Computed values

We ran ωB97M-V//ωB97X-D3(BJ) on gaseous ZrCl2(OPh) (name: dichloro(phenoxo)zirconium) (remark: not checked against measurements) and found that its EA_ad is 1.22 eV.